DFT results

| formula | space group | case | method | remark | result |
|---|---|---|---|---|---|
| HfZrN2 | P-6m2 | - | DFT-r2SCAN | - | D(E) averaged from about 0.4 eV below to about 0.4 eV above E_F 0.256 states/eV per atom |
| Pd2As | P31m | - | r2SCAN+rVV10 | - | D(E) averaged from about 0.4 eV below to about 0.4 eV above E_F 0.502 states/eV per atom |
| PdSe2 | Pa-3 | neutral Pd-on-Se antisite, 24-atom cell | rev-vdW-DF2 | - | D(E) averaged from about 0.4 eV below to about 0.4 eV above E_F 0.591 states/eV per atom |
| aluminum | - | - | DFT-PBE | - | D(E) averaged from about 0.4 eV below to about 0.4 eV above E_F 0.422 states/eV per atom |
| Ge3C | P63mc | neutral Ge vacancy (next to 1 C), 32-atom cell | DFT-PBE | doubtful | D(E) averaged from about 0.4 eV below to about 0.4 eV above E_F 0.198 states/eV per atom |
| CoMnNi3Pt3 | #115 | neutral antisite Pt on the Ni sublattice (next to 2 Co, 2 Mn, 2 Ni and 6 Pt), 32-atom cell | DFT (LDA) | - | D(E) averaged from about 0.4 eV below to about 0.4 eV above E_F 1.340 states/eV per atom; spin polarization P close to the Fermi level 40.60 %; largest single-site spin moment (m_max) 2.838 μ_B |
| C4Hf5N | #166 | neutral interstitial O, 30-atom cell | DFT (LDA) | - | D(E) averaged from about 0.4 eV below to about 0.4 eV above E_F 0.169 states/eV per atom |
| rutile WO2 | P42/mnm | N substituting for O, 12.5% N | DFT-r2SCAN | - | D(E) averaged from about 0.4 eV below to about 0.4 eV above E_F 0.325 states/eV per atom |
| face-centered cubic titanium | - | neutral Ti interstitial, 36-atom cell | DFT-r2SCAN | - | D(E) averaged from about 0.4 eV below to about 0.4 eV above E_F 1.514 states/eV per atom |
| PtS2Se2Zr | #156 | vanadium substitutional on Zr, 1 in 4 | rev-vdW-DF2 | - | D(E) averaged from about 0.4 eV below to about 0.4 eV above E_F 0.261 states/eV per atom; spin polarization P close to the Fermi level 49.04 %; cell spin magnetic moment 1.205 μ_B; largest single-site spin moment (m_max) 1.268 μ_B |
| AlRu3Zr2 | #164 | - | DFT-PBEsol | - | D(E) averaged from about 0.4 eV below to about 0.4 eV above E_F 0.378 states/eV per atom; VRH shear modulus G 93.31 GPa; modulus of elasticity (Hill average) 243.3 GPa; highest phonon frequency at q = 0 for the cell used in the calculation 289.1 1/cm; isotropically averaged Drude plasma energy 4.269 eV; unscreened plasma energy in the basal plane 3.937 eV |
| AsSZn | #62 | - | DFT-PBEsol | - | D(E) averaged from about 0.4 eV below to about 0.4 eV above E_F 0.213 states/eV per atom |
| GaSiV6 | #200 | Ge substitutional on Ga, 1 in 4 | DFT-PBE | doubtful | D(E) averaged from about 0.4 eV below to about 0.4 eV above E_F 1.248 states/eV per atom |
| BiN2STa | #187 | Pb substitutional on Bi, 16.7% Pb | DFT-PBEsol | - | D(E) averaged from about 0.4 eV below to about 0.4 eV above E_F 0.203 states/eV per atom |
| Cu2O3Sr | #59 | - | PBE+D3 | - | D(E) averaged from about 0.4 eV below to about 0.4 eV above E_F 0.307 states/eV per atom |
| CNTiV | #160 | Fe substitutional on Ti, 1 in 7 | AM05 | - | D(E) averaged from about 0.4 eV below to about 0.4 eV above E_F 0.484 states/eV per atom; spin polarization P close to the Fermi level 1.89 %; cell spin magnetic moment 2.482 μ_B; largest single-site spin moment (m_max) 1.875 μ_B |